Compound; Space group; Method; V/N [Å^3/atom]
Cs2NaCu3F12; C2, monoclinic; DFT-r2SCAN; 15.2
NbOF3; Cmcm, orthorhombic; DFT-r2SCAN; 13.3